Calculated properties

Within r²SCAN, Sc2Ni3Si (#194) is found to have a lattice parameter a of 4.972 Å, a lattice constant c of 7.666 Å, a crystallographic density Dx of 5.951 g/cm3, an average nearest-neighbor distance ⟨dNN⟩ of 2.520 Å and an avg. distance from Si to its 6 NNs of 2.399 Å.
Within r²SCAN, In-site Hg in InGa2AlP4 (#6) (1 of 4 replaced) is found to have a lattice parameter a of 6.833 Å, a b of 3.915 Å, a lattice constant c of 6.853 Å, a mean dopant-site bond length (CN = 4) of 2.498 Å and a change in average atomic volume of -0.305 %.
Within r²SCAN, Li substituting for Zn in Mg6ZnAl (C2/m) (1 in 4) is found to have a lattice parameter a of 6.168 Å, a b of 6.156 Å, a lattice constant c of 9.140 Å, a mean dopant-site bond length (CN = 12) of 3.000 Å and a change in average atomic volume of 0.900 %.
Within r²SCAN, Sn-site Bi (site 3 of 3) in Sn3Ge5Se3Te5 (#6) (1 of 6 replaced) is found to have a lattice parameter a of 9.029 Å, a b of 4.186 Å, a lattice constant c of 12.27 Å, a mean dopant-site bond length (CN = 6) of 3.181 Å and a change in average atomic volume of -0.806 %.
Within r²SCAN, YScPt4Al2 (P-6m2) is found to have a lattice parameter a of 4.274 Å and a lattice constant c of 9.006 Å.
Within r²SCAN, Ir-site Mn in Ca2IrRh3 (#166) (1 of 4 replaced) is found to have a lattice parameter a of 5.379 Å, a lattice constant c of 12.79 Å, a mean dopant-site bond length (CN = 6) of 2.643 Å and a change in average atomic volume of 0.520 %.
In the lab, HgS (phase not stated) shows a density of 8.1 g/cm³ (given as specific gravity). Within GGA-PBEsol, mercury sulfide (#36) is found to have a lattice parameter a of 4.160 Å, a b of 7.198 Å, a lattice constant c of 6.778 Å, a crystallographic density Dx of 7.614 g/cm3, an average nearest-neighbor distance ⟨dNN⟩ of 2.541 Å and an avg. distance from S to its 4 NNs of 2.545 Å.
Within r²SCAN, Sc4BiSe3 (#47) is found to have a lattice parameter a of 3.945 Å, a b of 5.636 Å and a lattice constant c of 7.952 Å.
N-site B (site 2 of 2) in silver tricyanomethanide (#46) (x_B = 16.7%) was studied in r2SCAN+D3(BJ), where its lattice parameter a equals 8.324 Å and its avg. dopant–NN distance equals 1.393 Å.
Within r²SCAN, Ga substituting for Pb (site 1 of 2) in Pb2HfSnO6 (R3) (1 in 6) is found to have a lattice parameter a of 5.797 Å, a lattice constant c of 14.27 Å, a mean dopant-site bond length (CN = 6) of 2.491 Å and a change in average atomic volume of -0.130 %.
Within r²SCAN, Mg-site Cd in MgWPt2 (#123) (1 of 8 replaced) is found to have a lattice parameter a of 2.806 Å, a lattice constant c of 7.901 Å, a mean dopant-site bond length (CN = 12) of 2.844 Å and a change in average atomic volume of 0.630 %.
BeZn6S4Te3 (#8) was studied in r²SCAN, where its lattice parameter a equals 28.40 Å, its b equals 3.993 Å and its lattice constant c equals 5.617 Å.
Experimentally, Mg3Tb (Fm-3m) has a = 7.3 Å (BiF3 type, Mg-rich composition, about 22 at.% Tb). D03 Mg3Tb was studied in GGA-PBEsol, where its lattice parameter a equals 7.269 Å, its crystallographic density Dx equals 4.010 g/cm3, its average nearest-neighbor distance ⟨dNN⟩ equals 3.147 Å and its smallest interatomic separation equals 3.147 Å.
Within HSE06, SrLaAgSe3 (#11) is found to have a lattice parameter a of 7.978 Å, a b of 4.285 Å, a lattice constant c of 10.23 Å, a crystallographic density Dx of 5.592 g/cm3, an average nearest-neighbor distance ⟨dNN⟩ of 2.860 Å and an interaxial angle β in the conventional cell of 104.0 deg.
Si-site Pt in C40 chromium disilicide (#180) (1 of 18 replaced) was studied in r²SCAN, where its lattice parameter a equals 4.430 Å, its lattice constant c equals 6.289 Å, its mean dopant-site bond length (CN = 10) equals 2.552 Å and its change in average atomic volume equals 2.478 %.
Ti3CuZn2 (#123) was studied in r²SCAN, where its lattice parameter a equals 2.807 Å and its lattice constant c equals 11.29 Å.
NbIrIn (#189) was studied in r²SCAN, where its lattice parameter a equals 7.750 Å, its lattice constant c equals 2.979 Å, its crystallographic density Dx equals 12.86 g/cm3, its average nearest-neighbor distance ⟨dNN⟩ equals 2.778 Å and its smallest interatomic separation equals 2.726 Å.
K-site Ca in KIn2ClBr2 (#139) (1 of 5 replaced) was studied in r²SCAN, where its lattice parameter a equals 4.618 Å, its lattice constant c equals 19.75 Å, its mean dopant-site bond length (CN = 6) equals 2.846 Å and its change in average atomic volume equals 0.407 %.
Within r²SCAN, NbCuTe2 (#11) is found to have a lattice parameter a of 6.784 Å, a b of 3.855 Å, a lattice constant c of 7.313 Å, a crystallographic density Dx of 7.533 g/cm3, an average nearest-neighbor distance ⟨dNN⟩ of 2.626 Å and an interaxial angle β in the conventional cell of 108.4 deg.
Within r²SCAN, Ni-site Pt in HfTiNi4 (#216) (1 of 16 replaced) is found to have a lattice parameter a of 6.807 Å, a mean dopant-site bond length (CN = 6) of 2.499 Å and a change in average atomic volume of 2.159 %.
ScNi4As2 (#136) was studied in r²SCAN, where its lattice parameter a equals 7.049 Å and its lattice constant c equals 3.708 Å.
Cd3Hg2S2Se3 (R3m) was studied in HSE06, where its lattice parameter a equals 4.281 Å and its lattice constant c equals 52.45 Å.
ZrAuZn2 (F-43m) was studied in r²SCAN, where its lattice parameter a equals 6.470 Å.
Within r²SCAN, Ga-site Sn (site 2 of 3) in Ga3AlBAs5 (#8) (1 of 15 replaced) is found to have a lattice parameter a of 12.87 Å, a b of 3.922 Å, a lattice constant c of 9.541 Å, a mean dopant-site bond length (CN = 4) of 2.587 Å and a change in average atomic volume of 1.246 %.